{"compound": "ordered In0.5Al0.5P0.25Sb0.75", "space_group": "#25", "method": "MS1", "ΔH_f [eV atom⁻¹]": -0.22}
{"compound": "tantalum vanadium silicide (TaV2Si6)", "space_group": "#21", "method": "r²SCAN", "ΔH_f [eV atom⁻¹]": -0.44}
{"compound": "Ag2ZnSiO4", "space_group": "#82", "method": "r2SCAN+D3(BJ)", "remark": "doubtful: it includes the strain energy of another functional's geometry", "ΔH_f [eV atom⁻¹]": -1.64}
{"compound": "TaIr", "space_group": "I41/amd", "method": "DFT-LDA", "ΔH_f [eV atom⁻¹]": -0.50}
{"compound": "ordered Ba0.25Sr0.5Ca0.25S", "space_group": "#10", "method": "HSE", "remark": "doubtful: it includes the strain energy of another functional's geometry", "ΔH_f [eV atom⁻¹]": -2.26}
{"compound": "strontium lanthanum silver phosphide (SrLaAg2P2)", "space_group": "#164", "method": "rSCAN", "ΔH_f [eV atom⁻¹]": -0.89}
{"compound": "indium gallium oxide (InGaO3)", "space_group": "#54", "method": "MACE-MPA-0+D3(BJ) (machine-learned potential)", "ΔH_f [eV atom⁻¹]": -1.85}
{"compound": "vanadium molybdenum silicide (VMoSi)", "space_group": "#46", "method": "HSE", "remark": "doubtful: it includes the strain energy of another functional's geometry", "ΔH_f [eV atom⁻¹]": -0.42}